Formula	Symmetry	System	Functional	Theoretical band gap [eV]
KAcPb2Se4	I4/mmm	-	DFT (PBEsol)	0.94
InGaAlAs3	P3m1	-3% uniaxial strain along [0001]	r2SCAN meta-GGA	0.68
monoclinic As₄Bi₃O₁₆Sc	P2, monoclinic	-	evGW@r2SCAN	5.14
hexagonal In₂RbSe₄Tl	P6̄m2, hexagonal	(101̄0) in-plane biaxial strain of +1%	DFT (PBEsol)	0.54
cubic Ba₃O₅Si	P4̄3m, cubic	-	DD-PBE0	5.58
AgTeF6	Fm-3m	-	MS1	0.00
rhombohedral CdS₃Te₂Zn₄	R3m, rhombohedral	under an applied pressure of 2 GPa	HSE12s	1.37
cubic NbW₃	Pm3̄n, cubic	-	HISS	0.00
orthorhombic NbRu₇	Fmm2, orthorhombic	-	HSE06 hybrid DFT	0.00
trigonal Ba₃HfO₉SnZr	P3m1, trigonal	-	HSE06 hybrid DFT	5.68
WTiSi3C5	P3m1	-	r2SCAN meta-GGA	0.00
Pb3SnS2Te2	P3m1	at 6 GPa	HSE06 hybrid DFT	0.00